Simulation summary

| crystal | case | functional | remark | result |
|---|---|---|---|---|
| amorphous In-Ga-Zn oxide (In:Ga:Zn = 4:2:3) | O atom (bonded to 1 In, 1 Ga and 2 Zn; 3.12 Å from the defect) at interstitial H (charge +1; as a hydroxyl; nearest metals Zn at 2.3 Å, In at 2.4 Å, Ga at 2.5 Å, Zn at 2.7 Å and In at 3.0 Å) | DFT-r2SCAN | such values missed their lab check; a learned potential made the glass; includes a lasting rearrangement of the glass | ¹⁷O QCC (C_Q) 2.64 MHz; ηQ 0.50 |
| a-InGaZnO4 obtained at a quenching rate of 270 K ps⁻¹ | O atom (bonded to 1 In and 3 Zn; 3.00 Å from the defect) at an O vacancy holding two H (charge 0; as two H on metals; the missing O was bonded to 1 In, 1 Ga and 2 Zn; nearest metals Ga at 1.8 Å, Zn at 2.0 Å, In at 2.2 Å, Zn at 2.3 Å and In at 3.6 Å) | HSE06 on r2SCAN geometries | such values missed their lab check; a learned potential made the glass | ¹⁷O QCC (C_Q) 2.85 MHz |